Formula  Symmetry  Case  Functional  Remark  Result
interstitial H near the interface of HfO2/SiO2 on Si0.5Ge0.5(001) strained to Si  -  1.3 Å into the amorphous SiO2 from interface 1, the upper (001) face of Si0.5Ge0.5 against SiO2, bonded to 1 Si at charge +1, bonded to 1 Si at charge -1  HSE  one site in one model; a metastable level; its rebonding leaves an atom further out short of a bond; not converged with the cell's size; this method missed its lab check  Fermi level position above the Si0.5Ge0.5 VBM where the stable charge state changes between +1 and 0 0.09 eV; CTL (+1/0) depth below the Si0.5Ge0.5 CBM 0.65 eV; (+1/0) charge transition level above the a-SiO2 VBM 4.48 eV; separation between the amorphous SiO2 conduction-band edge and the +1/0 trap level, EC − Et 2.99 eV; (+1/0) charge transition level above the a-HfO2 VBM 3.80 eV; separation between the amorphous HfO2 conduction-band edge and the +1/0 trap level, EC − Et 1.76 eV
Pd2Si  P-62m  dissolved Mo, rich limits set by the pure elements or spontaneous vacancies, ignoring other compounds  RPBE on r²SCAN geometries  the same calculation in r2SCAN missed its lab check  equilibrium Ea for Pd-vacancy-assisted diffusion from the ground-state site, Pd-rich 3.00 eV; activation energy for Pd-vacancy-mediated diffusion at equilibrium under Si-rich conditions, referenced to the most stable site 1.63 eV
clean Ge(100)-p(2×2) with buckled dimers  -  band of the symmetric N-C stretch of CH3 bonded to N (the lower in wavenumber of 2 such; one mode per cell) at the reacting site after the step Hf(NMe2)4 → Hf(NMe2)3* + NMe2*, in-plane cell area of 1.3 nm²  rev-vdW-DF2  the product may have lower forms  band position (harmonic approximation) 888 cm^-1
hydrogen-terminated silicon (110) with one Si-H bond per top-layer atom  -  etch step (*Si)(*SiH)2Si• + C2F6(g) → (*Si)(*SiH)2SiF + CF3(CF2)(g) (the dangling bond taking F from C2F6), simulation cell of 1.25 nm²  HSE06-D3(BJ)//r²SCAN+rVV10  not checked against measurements  adsorption energy of the pre-reaction complex (negative if exothermic) -0.16 eV; ΔE (separated reactants → separated products) -0.35 eV; reaction energy ΔEr (free reactants to adsorbed products, desorption excluded) -0.55 eV; desorption energy of the gas-phase product 0.20 eV
amorphous In-Ga oxide (In:Ga = 1:2)  -  metal with a share of the trapped electrons at an O vacancy (charge 0)  LAK on r²SCAN geometries  such values missed their lab check; a learned potential made the glass; some sites may ionize in a larger cell; some sites include a lasting rearrangement of the glass  ⁷¹Ga nuclear quadrupole coupling constant C_Q (mean absolute value, 38 sites with Ga in that position) 21.6 MHz; lowest absolute value of e²qQ/h (C_Q) for ⁷¹Ga among 38 such sites occupied by gallium 6.6 MHz; maximum absolute ⁷¹Ga quadrupolar coupling constant C_Q among 38 sites where that atom is Ga 36.7 MHz; 1σ width of the distribution of ⁷¹Ga quadrupolar coupling magnitudes C_Q over 38 sites where that atom is gallium 7.5 MHz; mean ⁷¹Ga quadrupolar coupling strength C_Q (magnitude) over 32 sites bonded to 3 O 22.8 MHz; mean ⁷¹Ga quadrupolar coupling strength C_Q (magnitude) over 6 sites bonded to 4 O 15.5 MHz
amorphous phase of ZrO2  -  reaction Zr-O + CH3OH → Zr-OCH3 + H-O of one molecule with one Zr-O bond, at one 2.18 Å bond picked for a low product, with the attacked Zr bonded to 6 O, and the leaving O to 4 Zr at angles of 100°, 103° and 106° to the bond, at the transition state  r²SCAN+rVV10  a learned potential made the glass; other bonds change too; the attacked bond doesn't fully break  q_Bader(attacked Zr) 2.63 e; Bader charge q(O) of the leaving atom -1.33 e; AIM charge on the oxygen atom from the reactant molecule -1.23 e; transferred-H Bader charge 0.58 e
CH2CCHC(CH)O adsorbed on Al/Ru-terminated RuAl(110)  -  -  optB88-vdW//rev-vdW-DF2  the same calculation in rev-vdW-DF2 missed its lab check  formation energy relative to CH4(g), H2O(g) and H2(g) 5.19 eV
amorphous HfO2 with 6.7 OH/nm²  -  band of the O-H stretch of OH bonded to two Hf (2 modes per cell) at the reacting site after the step O-H* + O-HfCl3* → (O)2HfCl2* + HCl (earlier: HfCl4 binds at O-H and loses Cl as HCl), in-plane cell area of 1.2 nm²  rev-vdW-DF2  one small patch, and a learned potential made the glass; the product may have lower forms  bond length averaged over the stretching bonds 0.974 Å
decomposition of surface-bound IrF6 to surface-bound IrF5 and F on Ir(211) with 5.5 coadsorbed H atoms per nm²  -  in-plane cell area 1.09 nm²  rev-vdW-DF2  this method missed its lab check on clean surfaces' barriers  reaction barrier measured from the adsorbed reactant 0.24 eV; ETS relative to the gas-phase reactant -1.82 eV
Si-N bond breaking in silicon oxynitride (modeled by the cluster Si(OSiH3)2(NH2)-NHSiH3) by H2O with assistance from NH3 in aqueous solution  -  3 added explicit waters, c(etchant) = 1 mol/L, along the associative path  ωB97M-V/C-PCM//B3LYP-D4  this method missed its lab check  free energy of the H-transfer transition state TS4 relative to the isolated reactants at 25 °C 63.0 kJ mol⁻¹; free energy of the adduct INT4 relative to the isolated reactants at 25 °C 41.4 kJ mol⁻¹; Gibbs free energy of the fifth transition state (Si–N bond cleavage) relative to the separated reactants at 25 °C 43.5 kJ mol⁻¹; relative Gibbs energy of the post-reaction complex (25 °C, separated reactants as zero) -12.2 kJ mol⁻¹
hydroxylated α-Al2O3(0001) with 15.3 bridging OH/nm²  -  reaction O-H* + Ni(acac)2 → O-Ni(acac)* + Hacac (first ligand exchange), A = 1.37 nm² per surface cell  ωB97M-V//r²SCAN+rVV10  r2SCAN+rVV10 missed its lab check on barriers; a spin crossing wasn't calculated; a structure isn't fully relaxed  forward reaction barrier from the adsorbed state 0.75 eV; overall energy barrier including desorption (largest rise from any state to a later one) 1.67 eV
SiCl4 adsorbed on Ni-terminated δ-Ni2Si(100) (axes b < a < c) precovered with 2.9 PF3 per nm²  -  1.05 nm² cell  RPBE//rev-vdW-DF2  the same calculation in rev-vdW-DF2 missed its lab check on clean surfaces  E_ads (negative if bound) 0.52 eV; adsorption energy difference from the bare surface (positive if weaker) 0.43 eV
cyclo[C(CCH)CCHCHCH] coadsorbed with 15.0 preadsorbed O atoms per nm² on Rh(211)  -  in-plane cell area 1.07 nm²  rev-vdW-DF2  the surface itself rearranges; the search may have missed a lower arrangement of the layer  shortest C-Rh distance (adsorbate C, surface Rh) 2.00 Å; r_max(C–C), adsorbate-internal bonds 1.50 Å
bare Mo(110) surface  -  band of the rock of CH3 bonded to Al (mixed with the Al-C stretch of CH3 bonded to Al; the higher in wavenumber of 2 such; one mode per cell) at the reacting site after the step AlMe2(OiPr) → AlMe(OiPr)* + Me*, in-plane cell area of 1.1 nm²  GGA-PBEsol  not checked against measurements; the product may have lower forms  IR band intensity per simulation cell (electric field along the surface normal) 23 km/mol
gaseous MoSCl3  -  name: trichlorosulfidomolybdenum  G0W0@ωB97X-D3(BJ)//ωB97X-D3(BJ)  not checked against measurements  vertical ionization energy from occupied level 13 (counted from the HOMO, degenerate levels as one) 25.1 eV
zinc-blende GeSi  -  Ag-for-Ge substitution, ordered model, q = -1, n_def = 1×10²⁰ cm⁻³, without phonon-carrier scattering  r²SCAN + T-matrix and Boltzmann transport  this method missed its lab check on dopants that give free carriers; rough, as its electronic state depends on the k-points; the real, disordered material conducts heat much less well; sensitive to a small gap between the defect's levels  mean phonon-defect scattering rate τ⁻¹ at 0.5 THz from the mass perturbation VM alone 0.0023 ns⁻¹; mean phonon-defect scattering rate τ⁻¹ at 1 THz from the mass perturbation VM alone 0.043 ns⁻¹; mean phonon-defect scattering rate τ⁻¹ at 1.5 THz from the mass perturbation VM alone 0.28 ns⁻¹; mean phonon-defect scattering rate τ⁻¹ at 2 THz from the mass perturbation VM alone 1.6 ns⁻¹; mean phonon-defect scattering rate τ⁻¹ at 3 THz from the mass perturbation VM alone 20 ns⁻¹; mean phonon-defect scattering rate τ⁻¹ at 4 THz from the mass perturbation VM alone 13 ns⁻¹
pristine Ti(0001)  -  ordered monolayer of the phosphonic acid C10H6F17O3P (R-PO(OH)2 → RPO3H* + ½ H2, R = 1H,1H,2H,2H-perfluorodecyl), surface density 2.25 molecules per nm², 1 in each cell  rev-vdW-DF2  this kind of calculation missed its lab check; r2SCAN+rVV10's magnetism here may be an artefact; such changes were mostly too negative; without spin, though the layer may be magnetic  ΔWF upon coating -0.82 eV
cassiterite (SnO2)  -  P-for-O substitution, q = +3, P relaxed into a vacancy–P_i-like complex, phonon–electron scattering omitted, n_def = 1 × 10^20 cm^-3  HSE06 (partly with r²SCAN force constants) + T-matrix and Boltzmann transport  the same calculation in r2SCAN missed its lab check on dopants that give free carriers; the defect's scattering is probably a little low  average rate of phonon scattering by defects at 1.5 THz from bond-stiffness changes alone 21 ns⁻¹; average rate of phonon scattering by defects at 2 THz from bond-stiffness changes alone 130 ns⁻¹; average rate of phonon scattering by defects at 3 THz from bond-stiffness changes alone 200 ns⁻¹; average rate of phonon scattering by defects at 4 THz from bond-stiffness changes alone 170 ns⁻¹; average rate of phonon scattering by defects at 6 THz from bond-stiffness changes alone 180 ns⁻¹; average rate of phonon scattering by defects at 8 THz from bond-stiffness changes alone 170 ns⁻¹
rhombohedral AlLaO3  -  Si–vacancy defect pair (Si(Al)–v(Al)), charge -2, atom: O with 1 Al at 1.81 Å and 4 La at 2.40 to 2.71 Å, 2.0 Å from the defect  r²SCAN  -  net Bader charge on O in the ground state -1.45 e; change in O Bader charge relative to the perfect crystal 0.10 e
a-InZnO (In:Zn = 2:1)  -  Zn atom (with a share of the trapped electrons; neighbours O at 1.98, 1.98 and 2.18 Å; nearest metal In at 2.58 Å; 1.77 Å from the defect) at an O vacancy (charge 0; the missing O was bonded to 3 In and 1 Zn; nearest metals Zn at 1.8 Å, In at 1.8 Å, In at 2.5 Å, In at 2.7 Å and Zn at 3.8 Å)  r²SCAN ΔSCF  not checked against measurements; a learned potential made the glass  Zn 2p core-level shift (CLS) from the mean Zn binding energy in the pristine film 0.12 eV
ZrSi2  Cmcm, No. 63  unsupported 1.83-nm-thick nanosheet with (001) faces, made, 10-atomic-layer film with current flowing along [1-10] at 300 K  PBEsol + non-self-consistent spin-orbit coupling on rescaled r²SCAN geometries  not checked against measurements  width-normalised ballistic conductance for a chemical potential shift of -0.2 eV 6.40 G₀/nm; width-normalised ballistic conductance for a chemical potential shift of -0.1 eV 5.85 G₀/nm; width-normalised ballistic conductance for a chemical potential shift of +0.1 eV 2.61 G₀/nm; width-normalised ballistic conductance for a chemical potential shift of +0.2 eV 1.72 G₀/nm
amorphous phase of SrTiO3  -  reaction Sr-O + H2 → Sr-H + H-O of one molecule with one Sr-O bond, one 2.36-Å bond chosen as typical, the Sr under attack bonded to 8 O, the departing O to 1 Ti and 3 Sr at 102°, 110° and 118° to that bond, molecule next to it, not yet reacted  r²SCAN+rVV10  a learned potential made the glass  q_Bader(attacked Sr) 1.62 e; Bader charge q(O) of the leaving atom -1.28 e; Bader charge of the molecule's attacking hydrogen 0.00 e; transferred-H Bader charge -0.03 e
Ta  P42/mnm, No. 136  interstitial He diffusion  PBEsol on rescaled r²SCAN geometries  not checked against measurements  migration energy for three-dimensional diffusion excluding zero-point energy 0.54 eV; ZPE-corrected 3D migration barrier (ZPE from r2SCAN) 0.56 eV
wurtzite GaN  -  O–vacancy defect pair (O(N)–v(N)), charge +1, spin 1/2, about Cs symmetry, nucleus: Ga with 2 N at 1.96 Å and 1 O at 2.10 Å, with the most spin  DD-PBE0 on HSE06 geometries  the isotropic part lacks core polarization  ⁶⁹Ga isotropic hyperfine coupling 1762 MHz; dipolar hyperfine coupling T(⁶⁹Ga) (A∥ = A_iso + 2T) 40.1 MHz